crystal	symmetry	system	theory	remark	top optical phonon [cm⁻¹]
CrB	Cmcm	+0.75% shear strain between [001] and [010]	r2SCAN	without LO-TO splitting	836
LuGaAl2O6	R3m	-	r2SCAN	without LO-TO splitting	733
RbCs4AuP2	R-3m	-	HSE03	without LO-TO splitting	289
Pt2NiGa	P4/mmm	-	HSE12s	doubtful: the run may have ended in a false, metastable or unconverged electronic or spin state; without LO-TO splitting	218